{"formula": "NbW2MoS8", "sg": "P3m1", "case": "neutral S vacancy (site 7 of 8), 36-atom cell", "xc": "r2SCAN+D3(BJ)", "average outward relaxation of the first-neighbor shell around the defect [angstrom]": 0.007, "largest displacement of a host atom [angstrom]": 0.087}
{"formula": "CaRu2Ge2", "sg": "I4/mmm", "case": "neutral Ge vacancy, 25-atom cell", "xc": "DFT-PBE", "average outward relaxation of the first-neighbor shell around the defect [angstrom]": -0.262, "largest displacement of a host atom [angstrom]": 0.323}
{"formula": "InAlBAs3", "sg": "P3m1, no. 156", "case": "neutral As on the Al site (As_Al), 24-site supercell", "xc": "DFT-PBE", "average outward relaxation of the first-neighbor shell around the defect [angstrom]": 0.128, "largest displacement of a host atom [angstrom]": 0.186}
{"formula": "Ga2AlAs3", "sg": "P3m1, no. 156", "case": "neutral Al vacancy (V_Al), 24-atom supercell under +3% (0001) biaxial strain ({111} of the parent cubic lattice)", "xc": "DFT-PBEsol", "average outward relaxation of the first-neighbor shell around the defect [angstrom]": -0.134, "largest displacement of a host atom [angstrom]": 0.313}